{"compound": "wolframite indium niobate", "system": "(010) surface, top layer 2 O, then In", "method": "r²SCAN", "O surface-atom displacement along the outward normal, referenced to the slab center [Å]": 0.02}
{"compound": "silver ruthenium oxide (AgRuO3)", "space_group": "R-3, #148", "system": "(0001) surface, top layer Ag, then 3 O", "method": "r²SCAN", "Ag surface-atom displacement along the outward normal, referenced to the slab center [Å]": -0.36}
{"compound": "silver bismuth fluoride (Ag6BiF12)", "space_group": "P-1, #2", "system": "(001) surface, top layer Ag, then F and AgF", "method": "r²SCAN", "Ag surface-atom displacement along the outward normal, referenced to the slab center [Å]": -1.28}
{"compound": "barium vanadium oxide (BaV3O8)", "space_group": "P-1, #2", "system": "(102) surface, top layer a half layer of O, then O", "method": "r2SCAN+U", "O surface-atom displacement along the outward normal, referenced to the slab center [Å]": 0.09}
{"compound": "In2BP3O12", "space_group": "P6_3/m, #176", "system": "(10-12) surface, top layer O (out of InO), then a half layer of O, a half layer of O, a half layer of O, a half layer of O, P, P, In (out of InO) and 2 O", "method": "r²SCAN", "O surface-atom displacement along the outward normal, referenced to the slab center [Å]": 0.07}
{"compound": "barium molybdenum fluoride (BaMoF6)", "space_group": "P-1, #2", "system": "(1-10) surface, top layer F, then F and F", "method": "r2SCAN+U", "F surface-atom displacement along the outward normal, referenced to the slab center [Å]": -0.04}
{"compound": "Cu(NH3)2Br", "space_group": "C2/c, #15", "system": "(010) surface, top layer 2 H, then H2Br", "method": "r2SCAN+rVV10", "H surface-atom displacement along the outward normal, referenced to the slab center [Å]": -0.01}
{"compound": "intermetallic Y2Ni2Ga", "space_group": "Immm, #71", "system": "(101) surface, top layer a half layer of Ga, then Y", "method": "r²SCAN", "Ga surface-atom displacement along the outward normal, referenced to the slab center [Å]": -0.28}
{"compound": "intermetallic SrPdGa3", "space_group": "Cmcm, #63", "system": "(101) surface, top layer Ga, then SrPdGa", "method": "r²SCAN", "Ga surface-atom displacement along the outward normal, referenced to the slab center [Å]": -0.05}
{"compound": "intermetallic Ba6ZnAl", "space_group": "I4/mmm, #139", "system": "(101) surface, top layer a half layer of Zn, then Ba", "method": "r²SCAN", "Zn surface-atom displacement along the outward normal, referenced to the slab center [Å]": -0.56}
{"compound": "lanthanum sulfide (La10S19)", "space_group": "P4_2/n, #86", "system": "(001) surface, top layer 2 S, then S", "method": "r²SCAN", "S surface-atom displacement along the outward normal, referenced to the slab center [Å]": 0.01}
{"compound": "zirconium aluminum carbide (Zr3Al4C6)", "space_group": "R-3m, #166", "system": "(0001) surface, top layer Al, then C", "method": "r²SCAN", "Al surface-atom displacement along the outward normal, referenced to the slab center [Å]": -0.10}
{"compound": "neodymium bismuth nitride (Nd2BiN)", "space_group": "P4/nmm, #129", "system": "(001) surface, top layer Nd, then Bi", "method": "r2SCAN+rVV10", "Nd surface-atom displacement along the outward normal, referenced to the slab center [Å]": -0.05}
{"compound": "Zr5BN4", "space_group": "I4/m, #87", "system": "(100) surface, top layer a half layer of ZrB, then ZrN", "method": "r²SCAN", "Zr surface-atom displacement along the outward normal, referenced to the slab center [Å]": -0.13, "B surface-atom displacement along the outward normal, referenced to the slab center [Å]": 0.03}
{"compound": "monoclinic Gd2MoO6", "system": "(110) surface, top layer O, then O, O, Mo, 2 O, Gd and O", "method": "r²SCAN", "O surface-atom displacement along the outward normal, referenced to the slab center [Å]": -0.07}
{"compound": "Ba3TeS2", "space_group": "P-3m1, #164", "system": "(10-10) surface, top layer a half layer of BaTe, then BaS", "method": "r2SCAN+rVV10", "Te surface-atom displacement along the outward normal, referenced to the slab center [Å]": 0.31, "Ba surface-atom displacement along the outward normal, referenced to the slab center [Å]": -0.34}
{"compound": "4H-germanium", "system": "(10-11) surface, top layer Ge, then Ge and Ge", "method": "r²SCAN", "Ge surface-atom displacement along the outward normal, referenced to the slab center [Å]": -0.28}
{"compound": "calcium antimonide (Ca5Sb3)", "space_group": "P6_3/mcm, #193", "system": "(10-11) surface, top layer a half layer of Ca, then Sb", "method": "r2SCAN+rVV10", "Ca surface-atom displacement along the outward normal, referenced to the slab center [Å]": -0.45}
{"compound": "LaOs2Si2", "space_group": "I4/mmm", "system": "(001) surface, ending in half a plane of La over Si", "method": "r²SCAN", "La surface-atom displacement along the outward normal, referenced to the slab center [Å]": -0.36}
{"compound": "CsCl-type rhodium aluminide", "system": "(100) surface, top layer a half layer of Rh, then Al", "method": "r²SCAN", "Rh surface-atom displacement along the outward normal, referenced to the slab center [Å]": -0.17}
{"compound": "Y(NO3)3", "space_group": "P21/c", "system": "(101) surface, ending in half a plane of O over half a plane of N2O4, YO, half a plane of O and NO", "method": "r2SCAN+rVV10", "O surface-atom displacement along the outward normal, referenced to the slab center [Å]": -0.01}
{"compound": "Cd2P2O7 (cadmium pyrophosphate)", "space_group": "P-1, #2", "system": "(010) surface, top layer a half layer of O, then O", "method": "r²SCAN", "O surface-atom displacement along the outward normal, referenced to the slab center [Å]": -0.07}
{"compound": "antiperovskite Co3InN", "system": "(111) surface, top layer a half layer of N, then Co3In", "method": "r²SCAN", "N surface-atom displacement along the outward normal, referenced to the slab center [Å]": -0.13}
{"compound": "Fe7(PO4)6", "space_group": "P-1, #2", "system": "(010) surface, top layer O (out of FeO3), then FeO2 (out of FeO3) and P", "method": "r2SCAN+U", "O surface-atom displacement along the outward normal, referenced to the slab center [Å]": -0.14}